DFT-r2SCAN run on YNiZn (space group P-62m) finished: E_f = -0.42 eV/atom
DFT-r2SCAN run on hexagonal Ni₃Sn finished: E_f = -0.13 eV/atom [observed: formation enthalpy = -93.8 kJ/mol, or -0.243 eV/atom (LT, 298 K)]